Relaxed structures from a DFT study of Ge on Al's site at the threading mixed (a+c) dislocation in AlN (P63mc)

They can include metastable forms and reference structures, such as a clean host or a free molecule. Learned potentials proposed many of the starting structures, and made any amorphous part.

The defect in the dipole's cell (Al335GeN336, net moment 1 μB), relaxed in r2SCAN:
672
Lattice="18.421 -18.8895 1.8583 18.7425 18.8895 -2.6399 0 0 9.9566" pbc="T T T"
N 22.892 11.659 -1.546
N 16.699 11.761 -1.466
Al 27.484 7.237 -1.408
N 19.828 11.703 -1.423
Al 25.935 9.856 -1.27
N 21.562 14.379 -1.276
N 15.354 14.548 -1.326
Al 13.491 9.955 -1.164
N 18.483 14.427 -1.235
Al 24.431 7.21 -1.081
Al 26.065 4.58 -1.044
Al 15.108 7.212 -1.005
Al 22.872 9.874 -1
Al 24.46 12.522 -1.019
N 20.396 17.102 -0.965
Al 18.256 7.22 -0.887
Al 21.364 7.205 -0.912
Al 16.649 9.93 -0.944
Al 19.783 9.899 -0.892
Al 15.128 12.67 -0.927
N 17.323 17.169 -0.94
Al 27.892 2.025 -0.766
Al 16.833 4.52 -0.801
Al 19.956 4.522 -0.771
Al 23.034 4.521 -0.842
Al 18.3 12.607 -0.787
Al 21.406 12.572 -0.82
Al 31.402 1.236 -0.652
Al 24.844 1.851 -0.674
Al 34.487 0.982 -0.627
Al 18.68 1.822 -0.58
Al 21.766 1.821 -0.603
Al 20.083 15.288 -0.566
Al 17.001 15.355 -0.564
Al 29.566 -0.505 -0.505
Al 23.578 -0.876 -0.384
Al 26.645 -0.803 -0.392
N 31.873 4.678 -0.298
Al 18.921 18.018 -0.255
Al 9.441 0.454 -0.072
Al 33.412 3.704 -0.084
N 7.095 4.414 -0.015
Al 28.54 -3.472 0.061
Al 6.553 0.778 0.057
Al 3.496 0.869 0.069
Al 13.179 -3.682 0.235
N 28.977 4.647 0.33
N 8.835 7.097 0.297
Al 5.431 3.538 0.39
N 10.404 9.912 0.443
Al 30.301 -6.149 0.5
N 10.376 4.27 0.478
N 27.436 7.252 0.472
N 8.718 -4.668 0.633
Al 8.622 3.435 0.601
N 11.967 7.119 0.647
N 25.895 9.882 0.615
Al 11.767 -6.374 0.71
Al 30.548 3.885 0.73
Al 7.195 6.208 0.699
N 7.171 -7.276 0.792
N 26.051 4.56 0.837
N 24.412 7.212 0.806
N 13.521 9.957 0.753
Al 29.014 6.404 0.889
N 15.125 7.2 0.908
N 22.849 9.89 0.892
N 24.411 12.561 0.868
Al 10.255 -9.021 0.977
Al 10.273 -3.877 1
N 32.686 -1.542 0.962
N 13.679 4.414 0.961
Al 10.364 6.126 1.037
N 18.267 7.214 1.017
N 21.363 7.203 0.984
Al 27.47 9.008 1.041
N 16.662 9.934 0.963
N 19.778 9.908 1.008
N 15.163 12.701 0.98
N 27.942 1.955 1.118
N 16.854 4.5 1.108
N 19.973 4.509 1.13
N 23.044 4.509 1.05
N 18.29 12.627 1.116
N 21.373 12.599 1.077
Al 8.743 -6.416 1.203
N 5.822 -4.575 1.168
N 31.436 1.382 1.244
N 24.873 1.824 1.226
Al 11.938 8.978 1.184
Ge 32.258 -3.373 1.256
N 34.509 1.05 1.28
N 12.502 1.612 1.327
N 15.607 1.765 1.313
N 18.702 1.803 1.323
N 21.79 1.804 1.298
Al 25.979 6.347 1.309
Al 13.519 11.797 1.343
N 20.033 15.325 1.334
N 16.954 15.371 1.334
N 29.561 -0.526 1.367
Al 27.619 3.744 1.392
Al 13.556 6.262 1.413
Al 24.406 8.986 1.371
N 7.795 -1.969 1.499
N 20.522 -0.906 1.531
N 23.603 -0.898 1.515
N 26.666 -0.836 1.503
Al 12.162 3.441 1.538
Al 22.926 6.307 1.544
Al 15.072 9.03 1.455
Al 22.91 11.653 1.543
N 4.728 -1.835 1.609
N 11.319 -1.332 1.632
N 14.352 -0.995 1.634
N 17.438 -0.917 1.568
Al 24.613 3.632 1.642
Al 16.712 6.319 1.595
Al 19.836 6.314 1.634
Al 18.218 9.017 1.582
Al 21.33 8.991 1.555
Al 16.693 11.731 1.599
N 18.872 18.058 1.642
N 22.322 -14.388 1.714
N 19.206 -14.338 1.734
Al 7.385 -3.75 1.729
N 22.336 -3.616 1.73
Al 34.31 -0.769 1.655
Al 15.321 3.585 1.715
Al 19.83 11.688 1.655
N 19.24 -3.613 1.753
N 25.462 -3.588 1.792
Al 31.317 -0.49 1.784
N 9.415 0.485 1.791
Al 18.45 3.616 1.774
Al 21.548 3.613 1.752
N 33.388 3.787 1.788
Al 18.471 14.394 1.845
Al 21.552 14.356 1.809
Al 15.34 14.46 1.768
N 16.151 -14.271 1.893
N 20.931 -11.686 1.874
N 24.078 -11.736 1.929
N 22.547 -9.019 1.932
N 20.936 -6.316 1.873
N 24.06 -6.32 1.907
N 16.173 -3.633 1.864
N 6.561 0.818 1.946
Al 23.374 0.919 1.937
Al 26.477 0.995 1.878
Al 29.582 1.395 1.924
Al 18.839 -17.977 1.959
N 17.834 -11.644 1.976
N 19.428 -8.991 1.959
N 25.692 -9.028 2.047
N 17.841 -6.308 1.961
Al 4.397 -3.644 1.984
N 28.649 -3.466 1.976
Al 14.129 0.836 2.009
N 3.515 0.898 1.967
Al 17.198 0.9 1.99
Al 20.282 0.908 1.974
N 16.342 -8.979 2.133
N 27.212 -6.26 2.07
N 13.153 -3.758 2.102
Al 33.043 2.008 2.051
Al 17.309 17.13 2.142
Al 20.376 17.075 2.114
Al 20.732 -15.295 2.22
N 14.778 -6.341 2.186
Al 19.017 -1.801 2.208
Al 22.1 -1.798 2.181
Al 25.193 -1.761 2.191
Al 28.294 -1.63 2.191
Al 11.175 0.523 2.176
Al 17.662 -15.257 2.304
N 14.768 -11.607 2.251
Al 15.947 -1.823 2.282
Al 9.487 -1.485 2.333
Al 6.346 -1.018 2.281
Al 3.249 -0.923 2.342
N 5.453 3.573 2.297
Al 22.473 -12.616 2.425
N 30.402 -6.13 2.433
Al 20.81 -4.506 2.375
Al 23.926 -4.497 2.394
Al 12.9 -1.968 2.395
Al 19.373 -12.579 2.455
Al 20.982 -9.901 2.511
N 13.267 -8.973 2.451
Al 19.404 -7.198 2.524
Al 22.504 -7.21 2.49
Al 17.739 -4.505 2.453
Al 27.104 -4.413 2.527
N 8.636 3.438 2.492
N 30.414 3.708 2.499
Al 16.318 -12.535 2.647
Al 17.9 -9.878 2.621
Al 24.104 -9.929 2.551
Al 25.645 -7.194 2.585
N 11.716 -6.343 2.588
Al 8.194 1.595 2.65
N 7.221 6.224 2.608
N 11.726 -11.598 2.67
Al 27.244 -9.948 2.741
Al 16.344 -7.202 2.693
Al 14.719 -4.551 2.654
Al 5.113 1.744 2.66
Al 2.034 1.805 2.668
Al 28.792 -7.12 2.835
N 10.146 -3.662 2.771
Al 31.958 4.608 2.814
N 28.957 6.364 2.769
Al 14.84 -9.854 2.882
N 10.205 -8.996 2.858
N 27.423 8.982 2.925
Al 13.296 -12.482 3.042
Al 13.297 -7.209 3.012
Al 30.419 -4.285 3.001
Al 7.099 4.376 3.048
N 10.419 6.126 2.96
N 8.688 -6.363 3.082
Al 11.705 -4.555 3.104
N 11.975 8.962 3.1
N 32.292 -3.363 3.158
N 25.928 6.313 3.196
Al 11.788 -9.854 3.267
N 27.523 3.67 3.258
N 13.585 6.245 3.324
N 24.369 8.969 3.26
N 13.556 11.793 3.254
N 12.143 3.451 3.43
Al 29.087 4.619 3.446
N 22.887 6.283 3.439
Al 8.805 7.087 3.357
N 15.094 9.024 3.366
N 22.892 11.659 3.432
Al 10.263 -7.249 3.451
N 34.261 -0.74 3.538
N 24.551 3.592 3.534
N 16.709 6.305 3.501
N 19.814 6.298 3.534
N 18.219 9.016 3.486
N 21.311 8.986 3.451
Al 10.374 9.905 3.502
N 16.708 11.748 3.509
N 7.285 -3.665 3.595
N 15.3 3.564 3.622
Al 10.42 4.298 3.562
Al 27.484 7.237 3.57
N 19.831 11.701 3.555
N 31.313 -0.524 3.651
N 18.417 3.591 3.678
N 21.501 3.582 3.651
Al 11.948 7.129 3.706
Al 25.935 9.856 3.709
N 18.482 14.423 3.748
N 21.561 14.379 3.703
N 15.342 14.502 3.667
Al 8.838 -4.626 3.751
N 23.326 0.881 3.839
N 26.431 0.951 3.781
N 29.542 1.326 3.816
Al 13.496 9.949 3.817
N 18.859 -17.942 3.861
Al 7.219 -7.258 3.889
N 4.33 -3.598 3.876
N 14.102 0.8 3.904
N 17.162 0.866 3.889
N 20.239 0.875 3.874
N 33.031 2.053 3.933
Al 26.066 4.579 3.935
Al 24.432 7.21 3.898
Al 32.675 -1.61 4.038
Al 13.655 4.456 4.022
Al 15.109 7.209 3.974
Al 16.653 9.924 4.035
Al 22.873 9.874 3.978
Al 24.46 12.523 3.959
N 20.393 17.101 4.016
N 17.313 17.158 4.043
N 20.748 -15.267 4.122
N 18.976 -1.834 4.106
N 22.062 -1.831 4.082
N 25.161 -1.798 4.093
N 28.257 -1.684 4.089
N 11.156 0.553 4.051
Al 23.035 4.521 4.136
Al 18.257 7.218 4.092
Al 21.365 7.204 4.067
Al 19.785 9.898 4.087
Al 15.139 12.65 4.058
N 17.669 -15.22 4.199
N 15.906 -1.862 4.178
N 9.429 -1.381 4.235
N 6.288 -0.964 4.184
N 3.194 -0.877 4.242
Al 27.892 2.027 4.214
Al 16.833 4.519 4.178
Al 19.956 4.521 4.208
Al 18.301 12.602 4.192
Al 21.406 12.572 4.159
N 22.484 -12.594 4.328
Al 5.837 -4.598 4.266
N 17.696 -4.533 4.346
N 20.78 -4.528 4.274
N 23.907 -4.52 4.3
N 12.881 -2.023 4.274
Al 31.407 1.248 4.332
Al 24.846 1.85 4.304
N 19.371 -12.559 4.351
N 20.975 -9.894 4.411
N 19.378 -7.207 4.42
N 22.493 -7.219 4.394
N 27.091 -4.449 4.441
Al 34.502 0.999 4.362
Al 12.504 1.678 4.398
Al 15.591 1.795 4.387
Al 18.68 1.821 4.398
Al 21.768 1.82 4.375
Al 16.978 15.336 4.41
Al 20.078 15.287 4.415
N 16.301 -12.51 4.533
N 17.878 -9.87 4.513
N 24.112 -9.925 4.458
N 25.65 -7.21 4.499
N 14.657 -4.587 4.538
Al 29.58 -0.496 4.47
N 8.143 1.658 4.541
Al 17.379 -17.027 4.589
N 16.301 -7.215 4.582
Al 7.743 -2.044 4.598
Al 17.423 -0.893 4.645
Al 20.503 -0.888 4.608
Al 23.585 -0.878 4.594
Al 26.658 -0.805 4.587
N 1.989 1.847 4.567
N 5.072 1.79 4.559
N 27.268 -9.961 4.656
N 28.817 -7.152 4.747
Al 4.7 -1.868 4.687
Al 11.291 -1.212 4.727
Al 14.34 -0.952 4.71
N 31.87 4.679 4.68
Al 18.911 18.014 4.723
Al 19.247 -14.368 4.816
Al 22.346 -14.415 4.788
N 14.8 -9.861 4.768
Al 19.229 -3.595 4.832
Al 22.319 -3.599 4.804
N 13.25 -12.5 4.92
N 13.239 -7.236 4.896
N 30.331 -4.312 4.893
Al 16.173 -3.607 4.949
Al 25.442 -3.565 4.856
Al 9.442 0.454 4.906
Al 33.412 3.711 4.896
Al 16.212 -14.306 4.987
Al 20.947 -11.697 4.952
Al 24.074 -11.747 4.998
Al 19.44 -8.988 5.041
Al 22.542 -9.016 5.006
Al 17.848 -6.294 5.045
Al 20.93 -6.303 4.951
Al 24.044 -6.306 4.98
N 11.62 -4.634 4.972
Al 6.554 0.778 5.035
Al 3.499 0.869 5.048
N 7.095 4.413 4.963
Al 17.87 -11.656 5.063
N 11.74 -9.877 5.149
Al 25.672 -9.027 5.114
Al 27.183 -6.249 5.142
Al 28.623 -3.467 5.053
Al 16.37 -8.977 5.222
Al 13.179 -3.682 5.213
Al 14.823 -11.628 5.344
N 10.205 -7.28 5.331
Al 14.8 -6.32 5.28
N 28.975 4.647 5.308
N 8.833 7.094 5.274
Al 5.431 3.538 5.369
N 10.399 9.902 5.415
Al 13.311 -8.985 5.545
Al 30.343 -6.145 5.467
N 10.376 4.269 5.455
N 27.435 7.253 5.45
N 8.718 -4.668 5.612
Al 8.622 3.434 5.579
N 11.965 7.116 5.624
N 25.895 9.883 5.593
Al 11.767 -6.373 5.688
Al 30.545 3.887 5.712
Al 7.194 6.206 5.676
N 13.518 9.949 5.735
Al 11.785 -11.624 5.769
N 7.171 -7.276 5.77
N 26.052 4.559 5.815
N 24.412 7.212 5.785
N 24.41 12.562 5.847
N 32.657 -1.568 5.932
N 13.678 4.413 5.939
Al 29.013 6.405 5.867
N 15.125 7.198 5.888
N 16.662 9.932 5.943
N 22.848 9.891 5.87
Al 10.255 -9.021 5.956
Al 10.273 -3.877 5.979
N 23.043 4.509 6.029
Al 10.363 6.124 6.015
N 18.267 7.214 5.996
N 21.363 7.203 5.963
Al 27.469 9.009 6.02
N 19.777 9.909 5.986
N 15.15 12.674 5.966
N 5.822 -4.575 6.146
Al 32.293 -3.389 6.121
N 27.941 1.952 6.098
N 16.854 4.499 6.086
N 19.973 4.509 6.108
N 18.284 12.624 6.094
N 21.371 12.599 6.055
Al 8.744 -6.416 6.182
N 31.432 1.373 6.228
N 24.872 1.824 6.204
Al 11.934 8.974 6.162
N 29.559 -0.537 6.343
N 34.507 1.038 6.266
N 12.502 1.612 6.306
N 15.607 1.765 6.291
N 18.702 1.803 6.301
N 21.79 1.804 6.276
Al 25.979 6.346 6.288
Al 24.406 8.986 6.35
Al 13.498 11.792 6.322
N 20.018 15.322 6.314
N 16.908 15.358 6.308
Al 27.619 3.742 6.372
Al 13.555 6.261 6.391
Al 15.071 9.029 6.433
N 17.336 -16.987 6.487
N 7.795 -1.97 6.478
N 17.438 -0.917 6.546
N 20.522 -0.906 6.509
N 23.601 -0.898 6.493
N 26.664 -0.838 6.481
Al 12.161 3.441 6.517
Al 22.925 6.307 6.523
Al 21.329 8.992 6.533
Al 22.908 11.654 6.521
N 4.727 -1.836 6.588
N 11.319 -1.332 6.611
N 14.352 -0.995 6.613
Al 34.277 -0.79 6.623
Al 24.613 3.632 6.62
Al 16.712 6.319 6.573
Al 19.836 6.314 6.612
Al 18.218 9.017 6.561
Al 16.687 11.731 6.58
Al 19.826 11.689 6.634
N 18.856 18.052 6.619
N 22.323 -14.387 6.693
N 19.208 -14.336 6.712
Al 7.384 -3.75 6.708
N 19.24 -3.613 6.731
N 22.335 -3.616 6.707
Al 15.321 3.585 6.693
Al 21.548 3.613 6.73
Al 15.245 14.461 6.683
N 16.173 -3.633 6.842
N 25.459 -3.59 6.762
Al 31.317 -0.514 6.764
N 9.415 0.485 6.769
Al 18.45 3.616 6.753
N 33.387 3.784 6.766
Al 18.445 14.394 6.818
Al 21.544 14.357 6.786
Al 18.846 -17.973 6.939
N 16.152 -14.268 6.873
N 20.931 -11.685 6.852
N 24.078 -11.737 6.907
N 19.428 -8.991 6.937
N 22.546 -9.02 6.91
N 17.841 -6.307 6.94
N 20.936 -6.316 6.852
N 24.059 -6.321 6.885
N 28.635 -3.478 6.949
N 6.561 0.818 6.925
N 3.514 0.897 6.946
Al 23.373 0.919 6.915
Al 26.475 0.994 6.857
Al 29.58 1.38 6.9
N 17.834 -11.643 6.955
N 25.69 -9.031 7.025
Al 4.396 -3.644 6.963
Al 14.129 0.836 6.987
Al 17.198 0.9 6.968
Al 20.282 0.908 6.952
Al 33.04 2.003 7.027
N 16.341 -8.979 7.111
N 27.207 -6.266 7.053
N 13.152 -3.759 7.08
Al 17.285 17.121 7.11
Al 20.365 17.074 7.09
Al 20.733 -15.294 7.199
N 14.767 -11.607 7.229
N 14.778 -6.341 7.164
Al 19.016 -1.801 7.185
Al 22.099 -1.798 7.159
Al 25.188 -1.762 7.167
Al 28.284 -1.635 7.167
Al 11.175 0.523 7.155
Al 17.665 -15.252 7.284
Al 15.947 -1.823 7.261
Al 9.486 -1.485 7.311
Al 6.345 -1.018 7.26
Al 3.246 -0.923 7.321
N 5.452 3.572 7.276
Al 19.374 -12.578 7.434
Al 22.473 -12.616 7.404
N 13.266 -8.973 7.429
N 30.392 -6.178 7.367
Al 17.739 -4.505 7.431
Al 20.809 -4.505 7.352
Al 23.922 -4.497 7.369
Al 12.9 -1.968 7.373
Al 20.982 -9.901 7.49
Al 24.102 -9.93 7.529
Al 19.403 -7.198 7.502
Al 22.503 -7.211 7.468
Al 27.081 -4.418 7.504
N 8.636 3.437 7.47
N 30.414 3.711 7.481
Al 16.318 -12.533 7.625
N 11.725 -11.597 7.648
Al 17.9 -9.877 7.599
Al 25.64 -7.198 7.566
N 11.715 -6.343 7.567
Al 14.719 -4.551 7.632
Al 8.194 1.595 7.628
Al 5.112 1.743 7.638
Al 2.031 1.803 7.647
N 7.22 6.221 7.585
Al 27.241 -9.953 7.717
Al 16.344 -7.202 7.672
N 10.146 -3.662 7.749
N 28.956 6.364 7.748
N 10.204 -8.996 7.837
Al 28.79 -7.135 7.811
Al 31.959 4.609 7.793
Al 14.84 -9.854 7.86
Al 30.306 -4.329 7.907
N 10.418 6.124 7.938
N 27.422 8.982 7.903
Al 13.295 -12.481 8.02
Al 13.296 -7.208 7.99
N 32.135 -3.456 7.982
Al 7.099 4.374 8.026
N 8.688 -6.362 8.06
Al 11.705 -4.555 8.082
N 11.972 8.959 8.08
Al 11.788 -9.854 8.246
N 27.523 3.669 8.237
N 25.927 6.313 8.174
N 24.369 8.969 8.239
N 13.533 11.81 8.243
N 13.585 6.245 8.302
Al 8.803 7.082 8.336
N 15.091 9.03 8.344
Al 10.263 -7.248 8.43
N 12.143 3.45 8.409
Al 29.087 4.62 8.425
N 22.886 6.283 8.417
N 21.31 8.986 8.429
N 34.218 -0.775 8.511
N 24.55 3.593 8.512
Al 10.42 4.297 8.54
N 16.708 6.306 8.479
N 19.812 6.299 8.513
N 18.215 9.021 8.464
Al 10.365 9.893 8.483
N 7.283 -3.665 8.574
N 31.296 -0.545 8.638
N 15.3 3.564 8.6
N 21.5 3.582 8.629
Al 8.836 -4.626 8.729
N 18.416 3.592 8.656
Al 11.948 7.128 8.685
N 18.857 -17.946 8.84
N 23.323 0.882 8.817
N 26.427 0.952 8.76
N 29.538 1.317 8.79
Al 7.218 -7.258 8.867
N 4.325 -3.598 8.855
N 14.101 0.8 8.882
N 17.162 0.866 8.867
N 20.238 0.875 8.853
N 33.024 2.046 8.906
Al 32.62 -1.685 8.987
N 11.155 0.553 9.03
Al 13.655 4.456 9
N 20.748 -15.269 9.101
N 18.974 -1.834 9.085
N 22.057 -1.831 9.06
N 25.149 -1.798 9.069
N 28.236 -1.687 9.065
N 17.668 -15.224 9.179
Al 5.834 -4.598 9.244
N 15.905 -1.862 9.157
N 9.428 -1.38 9.213
N 6.285 -0.964 9.162
N 3.187 -0.878 9.221
N 19.371 -12.56 9.33
N 22.483 -12.595 9.306
N 17.694 -4.534 9.325
N 20.773 -4.529 9.252
N 23.887 -4.521 9.276
N 12.88 -2.023 9.252
N 20.974 -9.895 9.389
N 24.109 -9.928 9.437
N 19.376 -7.208 9.398
N 22.49 -7.221 9.372
N 27.021 -4.453 9.412
Al 12.503 1.678 9.376
Al 15.59 1.795 9.365
N 16.3 -12.511 9.511
N 17.877 -9.871 9.491
N 25.64 -7.216 9.478
N 14.656 -4.587 9.516
N 8.142 1.658 9.519
N 1.984 1.845 9.546
N 5.07 1.79 9.537
Al 17.375 -17.033 9.569
N 27.262 -9.971 9.634
N 16.3 -7.215 9.561
Al 7.742 -2.043 9.576
Al 17.421 -0.893 9.624
Al 20.5 -0.888 9.587
N 14.8 -9.861 9.746
N 28.796 -7.188 9.728
N 30.033 -4.477 9.696
Al 4.696 -1.867 9.665
Al 11.29 -1.212 9.706
Al 14.339 -0.952 9.689
Al 19.246 -14.369 9.795
Al 22.345 -14.416 9.767
Al 19.225 -3.595 9.81
Al 22.308 -3.598 9.783
Al 25.41 -3.564 9.839
N 13.251 -12.5 9.898
Al 20.946 -11.698 9.931
N 13.239 -7.236 9.874
Al 20.928 -6.304 9.929
Al 16.172 -3.607 9.928
Al 16.212 -14.308 9.965
Al 17.87 -11.657 10.041
Al 24.073 -11.749 9.976
Al 19.44 -8.988 10.019
Al 22.541 -9.017 9.984
Al 17.847 -6.294 10.023
Al 24.039 -6.306 9.957
N 11.62 -4.634 9.95
N 11.74 -9.877 10.127
Al 25.67 -9.03 10.092
Al 27.175 -6.251 10.113
Al 16.369 -8.977 10.2
Al 14.823 -11.628 10.323
N 10.204 -7.28 10.309
Al 14.799 -6.32 10.258
Al 13.311 -8.985 10.523
Al 11.785 -11.624 10.747
N 17.326 -16.996 11.464
